CoNi (P-6m2), (0001) surface plane | DFT-r2SCAN | surface energy γ: 2.3 J/m^2
Sc₃GeN₂ (P6₃/mmc), (10-11) surface plane | r2SCAN+rVV10 | surface energy γ: 1.9 J/m^2
Sc₂CoGe₂ (C2/m), (001) surface plane | DFT-r2SCAN | surface energy γ: 1.4 J/m^2
Ra₃Bi₂O₆ (I4/mmm), (100) surface plane | DFT-r2SCAN | surface energy γ: 0.4 J/m^2
AgZn2AlS4 (I-4), (102) surface | DFT-r2SCAN | surface energy γ: 0.5 J/m^2
Nb₂B₃ (Cmcm), (101) surface plane | DFT-r2SCAN | surface energy γ: 2.7 J/m^2
Fe₅Ir₃ (Cmmm), (112) surface plane | DFT-r2SCAN | surface energy γ: 2.6 J/m^2
Ti₂TaGe₂ (P4/mbm), (221) surface plane | DFT-r2SCAN | surface energy γ: 2.0 J/m^2